Calculations on TlBiSeCl2 [Cmcm, #63] with r²SCAN+rVV10 yield an energy above hull of 75 meV/atom, a cohesive energy of 2.96 eV/atom, a density of 6.14 g/cm³ and a formation energy with spin-orbit coupling of -0.814 eV/atom. With r²SCAN+rVV10 shifted to the HSE06 gap, we obtain for C18H6F10 [P-1] a refractive index at long wavelengths of 2.08, an electronic permittivity of 4.32, a refractive index at 589 nm of 2.79, a birefringence at long wavelengths of 1.323, a birefringence at 589 nm of 2.745 and an onset of direct absorption at 1 per μm of 2.34 eV. With r2SCAN, we obtain for Ni3PtSi4 [Pmm2, #25] a mean Bader charge (Ni) of -0.36 e, a mean Bader charge (Pt) of -1.43 e and a mean Bader charge (Si) of 0.63 e. Calculations on BiRhO3 [Cmcm, #63] with r²SCAN shifted to the HSE06 gap yield a computed onset above band gap of 0.35 eV, an onset of direct absorption at 10 per μm of 2.52 eV, a direct absorption at 589 nm of 0.00 per μm and an efficiency of an ideal solar cell 0.5 μm thick by direct absorption of 13.1 %.